First-principles data

Formula; Symmetry; Case; Method; Volume [Å^3/atom]
Si4Ge3C; P-43m; +3% biaxial strain in the (111) plane; GFN1-xTB (tight binding); 20.3